r2SCAN+rVV10 shifted to the HSE06 gap run on ordered Sn0.5Ge0.5Se2 (P-42c) finished: refractive index perpendicular to the c axis at 589 nm = 3.05, c-axis refractive index at 589 nm = 2.92
r2SCAN+U run on Ca3FeRhO6 (R-3c) finished: magnetization M = 0.00 μB/atom
r2SCAN+U run on NiGeF6 (P-31c) finished: Pugh ratio (K/G) = 1.36, longitudinal acoustic velocity = 5.11 km s⁻¹, transverse speed of sound = 3.11 km s⁻¹, average acoustic velocity = 3.43 km s⁻¹, Debye temperature (ΘD) = 458 K, minimum lattice thermal conductivity = 1.3 W/(m·K)
HSE06 run on CsDyGeBr6 (P312) (remark: 4f levels left out) finished: calculated bandgap energy = 4.46 eV
r2SCAN run on PaPtBe (P6_3/mmc) finished: magnetization M = 0.07 μB/atom
r2SCAN+rVV10 run on Sr5In2P6 (Pbam) finished: nearest-neighbour P–P distance = 2.27 angstrom, In–P nearest-neighbor distance = 2.55 angstrom, Sr–P nearest-neighbor distance = 3.08 angstrom
r2SCAN run on ZrIn5 (P4/mmm) finished: Im ε_inter at ħω = 3 eV = 11, Im ε_inter at ħω = 5 eV = 2.9
r2SCAN+rVV10 run on BiAsN (C2/m) finished: atomic volume = 28.2 Å3/atom